According to PBEsol on HSE06 geometries, a molybdenum atom occupying a silicon lattice site in 4H-SiC (No. 186) (4H, Si(k) site, q = -1, S = 3/2, approx. Cs symmetry) has a net spin on all the C atoms of 0.61 electrons, a net spin on all the Mo atoms of 1.69 electrons and a net spin on all the Si atoms of 0.70 electrons.